Simulation summary

r²SCAN+rVV10 gives polar orthorhombic (Pca21) Hf0.5Zr0.5O2 with Ge on 6.25% of the cation sites and Ce on 6.25% of the cation sites (stress-free, one quasi-random Hf14Zr14Ge2Ce2O64 cell, single domain, axis 1 the long one and 3 along the polarization as counted from fluorite) a frozen-ion piezoelectric constant e33 of 0.57 C/m2, an internal-strain contribution to the piezoelectric constant e33 of -2.51 C/m2 and a C33 at fixed internal atomic coordinates of 437 GPa.

r²SCAN+rVV10 predicts that cadmium-doped wurtzite ZnS (41.7% of cation sites) (stress-free, one quasi-random Zn28Cd20S48 cell, single domain) has a frozen-ion piezoelectric constant e33 of -0.69 C/m2, an internal-strain contribution to the piezoelectric constant e33 of 1.05 C/m2 and a C33 at fixed internal atomic coordinates of 163 GPa.

r²SCAN+rVV10 predicts that polar o-ZrO2 with 12.5% of the cations replaced by Sc and 3.12% of the O sites left vacant as compensation ((001) film at -2% biaxial strain, one quasi-random Zr28Sc4O62 cell, single domain, axis 1 the long one and 3 along the polarization as counted from fluorite) (remark: the polar phase is strongly distorted) has a frozen-ion piezoelectric constant e33 of 0.52 C/m2, an internal-strain contribution to the piezoelectric constant e33 of 1.54 C/m2 and a C33 at fixed internal atomic coordinates of 470 GPa.

r²SCAN+rVV10 predicts that Sr-substituted polar orthorhombic HfO2 with Sr on 3.12% of cation sites, having compensating vacancies on 1.56% and uncompensated vacancies on 3.12% of its O sites (stress-free, one quasi-random Hf31SrO61 cell, single domain, axis 1 the long one and 3 along the polarization as counted from fluorite) has a frozen-ion piezoelectric constant e33 of 0.56 C/m2, an internal-strain contribution to the piezoelectric constant e33 of -2.10 C/m2 and a C33 at fixed internal atomic coordinates of 430 GPa.